[B3LYP-D4/C-PCM with 12 explicit outer waters] aqueous [Ru(CH3N5)(OH)2(H2O)3]⁺, octahedral, doublet, ligand bound by 1 ring N, protonated at ring N; ligand, in any protonation state: 5-aminotetrazolate: mean bond length from Ru to the ligand's ring N = 2.041 Å, mean bond length from Ru to hydroxide = 1.981 Å, mean bond length from Ru to water = 2.123 Å, number of hydrogen bonds donated to the outer waters = 7, number of hydrogen bonds accepted from the outer waters = 3